First-principles data

| Crystal | Symmetry | Theory | Volume per atom [Å3/atom] |
|---|---|---|---|
| tin(IV) sulfide | R3̄m | optB88-vdW | 23.7 |